crystal; space group; theory; result
Y3Zr; #187; r2SCAN; "Fermi-level DOS projected onto Y 4d orbitals (per eV per Y atom) 0.59; Fermi-level DOS projected onto Zr 4d orbitals (per eV per Zr atom) 0.94"
Ba4Au; Pm-3m; r2SCAN; "Fermi-level DOS projected onto Ba 5d orbitals (per eV per Ba atom) 0.59; Fermi-level DOS projected onto Au 5d orbitals (per eV per Au atom) 0.023"
Sr2CaPt4Sn3; #115; r2SCAN; "Fermi-level DOS projected onto Sr 4d orbitals (per eV per Sr atom) 0.48; Fermi-level DOS projected onto Ca 3d orbitals (per eV per Ca atom) 0.31; Fermi-level DOS projected onto Pt 5d orbitals (per eV per Pt atom) 0.29; Fermi-level DOS projected onto Sn 5s orbitals (per eV per Sn atom) 0.043; Fermi-level DOS projected onto Sn 5p orbitals (per eV per Sn atom) 0.61"
Ag5GaAl2; Pbam; r2SCAN; "Fermi-level DOS projected onto Ag 4d orbitals (per eV per Ag atom) 0.054; Fermi-level DOS projected onto Ga 4s orbitals (per eV per Ga atom) 0.15; Fermi-level DOS projected onto Ga 4p orbitals (per eV per Ga atom) 0.31; Fermi-level DOS projected onto Al 3p orbitals (per eV per Al atom) 0.40"